| formula | case | functional | remark | log10(θ) at adsorption-desorption equilibrium for the intact molecule, 250 °C, reactions ignored |
|---|---|---|---|---|
| bare W(110) slab | AlCl3 adsorbed on a full inhibitor layer of aniline (bound by aniline → C6H6N* + ½ H2; 2.7 per nm²), A = 1.48 nm², P = 10 Pa | transition-state theory on optB88-vdW//r2SCAN+rVV10 | not checked against measurements; with estimated vibrations | 0.0 |
| amorphous HfO2 film surface with an areal OH density of 6.7/nm² | HfCl4 adsorbed on a full inhibitor layer of benzoic acid (bound by PhCOOH + OH* → C7H5O2* + H2O; 5.0 per nm²), A = 1.19 nm², P = 10 Pa | transition-state theory on HSE06-D3(BJ)//r2SCAN+rVV10 | not checked against measurements; one patch of a glass that a learned potential made; with estimated vibrations | -8.3 |
| a-SiO2 in the dried state (surface concentration of free OH: 1.4/nm²) with Si sites that are strained and exposed | bis(cyclopentadienyl)ruthenium adsorbed, A = 1.45 nm², P = 10 Pa | transition-state theory on ωB97M-V//r2SCAN+rVV10 | not checked against measurements; one patch of a glass that a learned potential made; the slab has a lower form | -5.1 |
| bare Cu(111) | bis(ethylcyclopentadienyl)ruthenium adsorbed on a full inhibitor layer of octylphosphonic acid (bound by OctPO3H2 → PC8H18O3* + ½ H2; 5.4 per nm²), less one molecule per cell,, 1.48 nm² cell, gas at 10 Pa | transition-state theory on optB88-vdW//r2SCAN+rVV10 | not checked against measurements; the reference layer relaxed to a lower form; with estimated vibrations | -8.9 |
| clean TiN(100) | bis(ethylcyclopentadienyl)ruthenium adsorbed on a full inhibitor layer of 1,2-ethanedithiol (bound by ethanedithiol → C2H5S2* + ½ H2; 3.4 per nm²), A = 1.78 nm², P = 10 Pa | transition-state theory on optB88-vdW//r2SCAN+rVV10 | not checked against measurements; the reference layer relaxed to a lower form; with estimated vibrations | -5.0 |
| bare Ru(0001) | tetrakis(dimethylamido)hafnium adsorbed on a full inhibitor layer of CF3C2H4SH (bound by CF3C2H4SH → C3H4SF3* + ½ H2; 5.7 per nm²), less one molecule per cell,, 1.57 nm² cell, gas at 10 Pa | transition-state theory on optB88-vdW//r2SCAN+rVV10 | not checked against measurements; the reference layer relaxed to a lower form; with estimated vibrations | -8.9 |